Crystal, Theory, Remark, Enthalpy of the singlet transition state for step 1 of 2 relative to the separated reactants at 298 K [kJ mol⁻¹]
ligand redistribution RhCl(CO)₂(g) + GeH₄(g) → RhH(CO)₂(g) + GeH₃Cl(g), PBE0-D3(BJ)//ωB97X-D3(BJ), not checked against measurements, -72.1